Simulation summary

## isolated S⁰–Ru⁰ atom pair, CM-frame energies, classical scattering off the repulsive wall of the lowest electronic state found
scalar-relativistic MP2 results
remark: not checked against measurements
momentum-transfer cross section (at 100 eV): 3.64 Å²